First-principles data

| compound | system | functional | remark | result |
|---|---|---|---|---|
| OOH(ads) on Ru(0001) | - | r²SCAN+rVV10//rev-vdW-DF2 | the same calculation in rev-vdW-DF2 missed its lab check; a bond is so stretched that an adsorbate may be little more than its pieces; some starts fell apart, so it may be short-lived | formation energy (reference species: H2O(g), H2(g)) 2.83 eV |
| Cl on O's site in amorphous InGaZnO4 of low density (4.75 g/cm³) | at an O site originally bonded to Ga at 1.88 Å, In at 2.10 Å, In at 2.22 Å, Zn at 2.48 Å, Fermi level at the conduction band minimum, against ½Cl2 and ½O2 | DD-PBE0 | a learned potential made the glass; not checked against measurements; one site in one model; may include the glass's own relaxation; includes a lasting rearrangement of the glass | formation energy of the defect in the -1 charge state 1.43 eV |
| one added water molecule (whole or as two hydroxyls) in amorphous Ga-Zn oxide (Ga:Zn = 1:2) | at a site beside a void where it rests at charge 0 as two hydroxyls, with O bonded to Ga at 1.87 Å, Zn at 1.98 Å, and O bonded to Zn at 1.95 Å, Zn at 2.03 Å, Zn at 2.05 Å, Fermi level at the conduction band minimum, against water vapour | DFT-r2SCAN | a learned potential made the glass; not checked against measurements, and a related check on crystals missed; without dispersion; one site in one model; includes a lasting rearrangement of the glass | formation energy of the defect in the 0 charge state -2.00 eV |
| Rh(CH3C(O)CHC(CH2)O)(CO)2 adsorbate on the Rh(111) slab | - | RPBE//rev-vdW-DF2 | the same calculation in rev-vdW-DF2 missed its lab check | formation energy taking Rh(s), CH4(g), H2O(g) and H2(g) as the reference states 9.79 eV |